Task: estimate the dielectric-dependent PBE0 result for Er₂Mg₂O₅ on a GaN substrate (remark: a learned potential made the glass; 4f levels left out).
Answer: calculated electronic band gap of the insulating layer 5.691 eV

Q: What does dielectric-dependent PBE0 give for amorphous Ti0.6Pr0.4O1.8 on GaN (remark: a learned potential made the glass; 4f levels left out)?
A: The calculated electronic band gap of the insulating layer is 5.141 eV.

Task: estimate the dielectric-dependent PBE0 result for Al₀.₅Si₀.₅O₁.₅N₀.₁₇ on a GaN substrate (remark: a learned potential made the glass).
Answer: calculated electronic band gap of the insulating layer 7.489 eV

Task: estimate the dielectric-dependent PBE0 result for Ta₂Zr₂O₉ on an InAlAs₂ substrate (remark: a learned potential made the glass; this method failed its lab check).
Answer: calculated electronic band gap of the insulating layer 5.551 eV